{"formula": "vacuum-separated HfO2 (100) slab containing 6 cation layers and constructed from the monoclinic structure (space group P21/c)", "case": "after adsorption of 1 NH3 per 27 Å² on each of the two surfaces", "xc": "one-shot HSE06 on r2SCAN+rVV10 orbitals and geometries", "remark": "not checked against measurements; sensitive to the arrangement of H; the k-mesh can miss a band edge", "ionisation energy (mean of both faces) [eV]": 6.19, "electron affinity (mean of both faces) [eV]": 0.85, "calculated band gap (counting any surface states) [eV]": 5.33}
{"formula": "a free-standing (-111) film of 8 cation layers cut from monoclinic (P21/c) ZrO2", "case": "with 4 H2O taken up on each face per 44 Å² cell", "xc": "r2SCAN+rVV10", "remark": "the same calculation in HSE06 missed its lab check; some molecules are loosely bound and turn easily; sensitive to the arrangement of H; the k-mesh can miss a band edge", "ionisation energy (from the bulk band edge, face with the higher vacuum level) [eV]": 5.64, "ionisation energy (from the bulk band edge, face with the lower vacuum level) [eV]": 5.58}